Calculated properties

Crystal	Space group	lab value	Method	Result
Y(HCO2)3	R3m	-	r2SCAN meta-GGA	electron DOS mass m$_{de}$ 2.1 m_e; 300 K effective density of conduction-band states N$_C$ 7.6e+19 per cm³; energy distance from the lowest conduction band to the next 0.00 eV; m$_h$ 2.1 m_e; density of states effective mass of holes 12 m_e; effective valence band density of states (300 K) 1e+21 per cm³
NaCrSnS4	Pm	-	r2SCAN meta-GGA	electron DOS mass m$_{de}$ 0.76 m_e; 300 K effective density of conduction-band states N$_C$ 1.7e+19 per cm³; E(next same-spin CB) − E(lowest CB) 0.86 eV; m$_h$ 1.2 m_e; density of states effective mass of holes 2.6 m_e; effective valence band density of states (300 K) 1e+20 per cm³
C$_{16}$H$_{14}$Cl$_2$N$_4$OZn	P-1, triclinic	-	r2SCAN+rVV10	electron DOS mass m$_{de}$ 4.9 m_e; 300 K effective density of conduction-band states N$_C$ 2.7e+20 per cm³; energy distance from the lowest conduction band to the next 0.14 eV; m$_h$ 22 m_e; density of states effective mass of holes 10 m_e; effective valence band density of states (300 K) 8.1e+20 per cm³
C$_{14}$H$_{17}$N$_5$	P-1, triclinic	-	r2SCAN+rVV10	electron DOS mass m$_{de}$ 2.2 m_e; 300 K effective density of conduction-band states N$_C$ 8.4e+19 per cm³; energy distance from the lowest conduction band to the next 0.00 eV; m$_h$ 14 m_e; density of states effective mass of holes 8.9 m_e; effective valence band density of states (300 K) 6.7e+20 per cm³
NaMoH$_2$F$_8$	Cccm, orthorhombic	-	r2SCAN+U	electron DOS mass m$_{de}$ 26 m_e; 300 K effective density of conduction-band states N$_C$ 3.3e+21 per cm³; E(next same-spin CB) − E(lowest CB) 0.07 eV; density of states effective mass of holes 23 m_e; effective valence band density of states (300 K) 2.8e+21 per cm³; spacing between the uppermost valence band and the next one of like spin 2.91 eV
GaSnBrCl2	P21/m	-	r2SCAN+rVV10	electron DOS mass m$_{de}$ 0.85 m_e; 300 K effective density of conduction-band states N$_C$ 1.9e+19 per cm³; energy distance from the lowest conduction band to the next 0.39 eV; m$_h$ 3.0 m_e; density of states effective mass of holes 6.0 m_e; effective valence band density of states (300 K) 3.7e+20 per cm³
NaGaP	C2/m, monoclinic	-	r2SCAN meta-GGA	electron DOS mass m$_{de}$ 0.40 m_e; 300 K effective density of conduction-band states N$_C$ 6.2e+18 per cm³; energy distance from the lowest conduction band to the next 0.63 eV; m$_h$ 0.65 m_e; density of states effective mass of holes 1.2 m_e; effective valence band density of states (300 K) 3.5e+19 per cm³
AcCuOS	P4/nmm, tetragonal	-	r2SCAN meta-GGA	electron DOS mass m$_{de}$ 0.56 m_e; 300 K effective density of conduction-band states N$_C$ 1e+19 per cm³; energy distance from the lowest conduction band to the next 0.11 eV; m$_h$ 1.3 m_e; density of states effective mass of holes 2.8 m_e; effective valence band density of states (300 K) 1.2e+20 per cm³
Ag$_6$SeS$_2$	C2/m, monoclinic	-	r2SCAN meta-GGA	electron DOS mass m$_{de}$ 0.28 m_e; 300 K effective density of conduction-band states N$_C$ 3.7e+18 per cm³; energy distance from the lowest conduction band to the next 2.24 eV; m$_h$ 0.58 m_e; density of states effective mass of holes 1.6 m_e; effective valence band density of states (300 K) 4.9e+19 per cm³
In$_8$SbAs$_7$	F-43m, cubic	-	HSE06 + SOC	electron DOS mass m$_{de}$ 0.014 m_e; 300 K effective density of conduction-band states N$_C$ 4.1e+16 per cm³; m$_h$ 0.44 m_e; density of states effective mass of holes 0.59 m_e; effective valence band density of states (300 K) 1.1e+19 per cm³
GdC$_6$N$_9$	Cmcm, orthorhombic	-	r2SCAN meta-GGA	electron DOS mass m$_{de}$ 18 m_e; 300 K effective density of conduction-band states N$_C$ 1.9e+21 per cm³; E(next same-spin CB) − E(lowest CB) 0.00 eV; absolute energy difference between the majority- and minority-spin conduction band edges 0.20 eV; m$_h$ 6.8 m_e; density of states effective mass of holes 6.2 m_e
CaAl2(CO3)2(OH)4·4H2O	P-1	-	r2SCAN+rVV10	electron DOS mass m$_{de}$ 0.66 m_e; 300 K effective density of conduction-band states N$_C$ 1.3e+19 per cm³; energy distance from the lowest conduction band to the next 0.24 eV; m$_h$ 9.3 m_e; density of states effective mass of holes 8.4 m_e; effective valence band density of states (300 K) 6.1e+20 per cm³
Sr$_2$CrHfO$_6$	I4/m, tetragonal	-	r2SCAN+U	electron DOS mass m$_{de}$ 1.8 m_e; 300 K effective density of conduction-band states N$_C$ 6.1e+19 per cm³; E(next same-spin CB) − E(lowest CB) 1.47 eV; m$_h$ 4.3 m_e; density of states effective mass of holes 6.9 m_e; effective valence band density of states (300 K) 4.5e+20 per cm³
Sr$_4$SbTe$_2$Br	I4/mmm, tetragonal	-	r2SCAN+rVV10	electron DOS mass m$_{de}$ 0.75 m_e; 300 K effective density of conduction-band states N$_C$ 1.6e+19 per cm³; energy distance from the lowest conduction band to the next 0.00 eV; m$_h$ 0.60 m_e; density of states effective mass of holes 0.95 m_e; effective valence band density of states (300 K) 2.3e+19 per cm³
MgRh$_2$Se$_4$	Fd-3m, cubic	-	r2SCAN meta-GGA	electron DOS mass m$_{de}$ 1.1 m_e; 300 K effective density of conduction-band states N$_C$ 3e+19 per cm³; energy distance from the lowest conduction band to the next 0.00 eV; m$_h$ 2.1 m_e; density of states effective mass of holes 10 m_e; effective valence band density of states (300 K) 8.1e+20 per cm³
Rb$_2$Bi$_2$S$_3$F$_2$	C2/m, monoclinic	-	r2SCAN+rVV10	electron DOS mass m$_{de}$ 1.1 m_e; 300 K effective density of conduction-band states N$_C$ 2.9e+19 per cm³; energy distance from the lowest conduction band to the next 0.82 eV; m$_h$ 1.0 m_e; density of states effective mass of holes 1.7 m_e; effective valence band density of states (300 K) 5.4e+19 per cm³
C14H14Cl2Zr	C2/c	-	r2SCAN+rVV10	electron DOS mass m$_{de}$ 12 m_e; 300 K effective density of conduction-band states N$_C$ 1e+21 per cm³; energy distance from the lowest conduction band to the next 0.00 eV; m$_h$ 3.0 m_e; density of states effective mass of holes 4.9 m_e; effective valence band density of states (300 K) 2.7e+20 per cm³
galena (PbS)	Fm-3m, cubic	hole mass = 0.1 m_e (halite, density-of-states)	r2SCAN+rVV10	electron DOS mass m$_{de}$ 0.45 m_e; 300 K effective density of conduction-band states N$_C$ 7.5e+18 per cm³; energy distance from the lowest conduction band to the next 1.50 eV; m$_h$ 0.16 m_e; density of states effective mass of holes 0.39 m_e; effective valence band density of states (300 K) 6e+18 per cm³
K6U2Mo4O21	P-1	-	r2SCAN meta-GGA	electron DOS mass m$_{de}$ 30 m_e; 300 K effective density of conduction-band states N$_C$ 4.1e+21 per cm³; energy distance from the lowest conduction band to the next 0.00 eV; m$_h$ 15 m_e; density of states effective mass of holes 12 m_e; effective valence band density of states (300 K) 1.1e+21 per cm³
PuO$_2$(IO$_3$)$_2$	P2$_1$/c, monoclinic	-	r2SCAN+rVV10	electron DOS mass m$_{de}$ 13 m_e; 300 K effective density of conduction-band states N$_C$ 1.2e+21 per cm³; E(next same-spin CB) − E(lowest CB) 0.00 eV; absolute energy difference between the majority- and minority-spin conduction band edges 0.37 eV; m$_h$ 8.4 m_e; density of states effective mass of holes 5.6 m_e
K2PtS2	Immm	-	r2SCAN meta-GGA	electron DOS mass m$_{de}$ 3.2 m_e; 300 K effective density of conduction-band states N$_C$ 1.5e+20 per cm³; energy distance from the lowest conduction band to the next 2.07 eV; m$_h$ 1.7 m_e; density of states effective mass of holes 6.0 m_e; effective valence band density of states (300 K) 3.7e+20 per cm³
BaMn(BO3)2	R-3	-	r2SCAN+U	electron DOS mass m$_{de}$ 8.5 m_e; 300 K effective density of conduction-band states N$_C$ 6.2e+20 per cm³; E(next same-spin CB) − E(lowest CB) 0.34 eV; m$_h$ 4.6 m_e; density of states effective mass of holes 5.5 m_e; effective valence band density of states (300 K) 3.2e+20 per cm³
elpasolite Rb2NaYF6	Fm-3m	-	r2SCAN meta-GGA	electron DOS mass m$_{de}$ 0.51 m_e; 300 K effective density of conduction-band states N$_C$ 9.2e+18 per cm³; energy distance from the lowest conduction band to the next 1.51 eV; m$_h$ 5.9 m_e; density of states effective mass of holes 20 m_e; effective valence band density of states (300 K) 2.2e+21 per cm³
marcasite-type FeSe$_2$	-	-	r2SCAN meta-GGA	electron DOS mass m$_{de}$ 3.2 m_e; 300 K effective density of conduction-band states N$_C$ 1.4e+20 per cm³; energy distance from the lowest conduction band to the next 0.00 eV; m$_h$ 0.86 m_e; density of states effective mass of holes 1.3 m_e; effective valence band density of states (300 K) 3.8e+19 per cm³
La$_2$NiO$_4$	P4$_2$/ncm, tetragonal	-	r2SCAN+U	electron DOS mass m$_{de}$ 0.86 m_e; 300 K effective density of conduction-band states N$_C$ 2e+19 per cm³; E(next same-spin CB) − E(lowest CB) 0.21 eV; m$_h$ 1.1 m_e; density of states effective mass of holes 4.0 m_e; effective valence band density of states (300 K) 2e+20 per cm³
Tl5NpO6	C2/m	-	r2SCAN meta-GGA	electron DOS mass m$_{de}$ 29 m_e; 300 K effective density of conduction-band states N$_C$ 3.9e+21 per cm³; energy distance from the lowest conduction band to the next 0.70 eV; m$_h$ 1.3 m_e; density of states effective mass of holes 1.3 m_e; effective valence band density of states (300 K) 3.8e+19 per cm³
CaPb$_2$I$_6$	R-3m, rhombohedral	-	r2SCAN+rVV10	electron DOS mass m$_{de}$ 0.54 m_e; 300 K effective density of conduction-band states N$_C$ 1e+19 per cm³; energy distance from the lowest conduction band to the next 0.09 eV; m$_h$ 2.2 m_e; density of states effective mass of holes 2.1 m_e; effective valence band density of states (300 K) 7.6e+19 per cm³
C$_{12}$H$_{12}$I$_3$N$_2$Sb	P-1, triclinic	-	r2SCAN+rVV10	electron DOS mass m$_{de}$ 3.3 m_e; 300 K effective density of conduction-band states N$_C$ 1.5e+20 per cm³; energy distance from the lowest conduction band to the next 0.03 eV; m$_h$ 4.2 m_e; density of states effective mass of holes 3.6 m_e; effective valence band density of states (300 K) 1.7e+20 per cm³
Bi$_2$SnS$_4$	Pnma, orthorhombic	-	r2SCAN+rVV10	electron DOS mass m$_{de}$ 0.43 m_e; 300 K effective density of conduction-band states N$_C$ 7.1e+18 per cm³; energy distance from the lowest conduction band to the next 0.00 eV; m$_h$ 0.55 m_e; density of states effective mass of holes 1.3 m_e; effective valence band density of states (300 K) 3.7e+19 per cm³
La(HCO$_2$)$_3$	R3m, rhombohedral	-	r2SCAN meta-GGA	electron DOS mass m$_{de}$ 3.6 m_e; 300 K effective density of conduction-band states N$_C$ 1.7e+20 per cm³; energy distance from the lowest conduction band to the next 0.00 eV; m$_h$ 2.6 m_e; density of states effective mass of holes 16 m_e; effective valence band density of states (300 K) 1.6e+21 per cm³
Li$_2$NpHfO$_6$	P2$_1$/c, monoclinic	-	r2SCAN meta-GGA	electron DOS mass m$_{de}$ 7.9 m_e; 300 K effective density of conduction-band states N$_C$ 5.5e+20 per cm³; E(next same-spin CB) − E(lowest CB) 0.00 eV; density of states effective mass of holes 42 m_e; effective valence band density of states (300 K) 6.8e+21 per cm³; spacing between the uppermost valence band and the next one of like spin 0.00 eV
PbCeTeO$_6$	P-31c, trigonal	-	r2SCAN meta-GGA	electron DOS mass m$_{de}$ 34 m_e; 300 K effective density of conduction-band states N$_C$ 5.1e+21 per cm³; energy distance from the lowest conduction band to the next 0.00 eV; m$_h$ 0.84 m_e; density of states effective mass of holes 0.81 m_e; effective valence band density of states (300 K) 1.8e+19 per cm³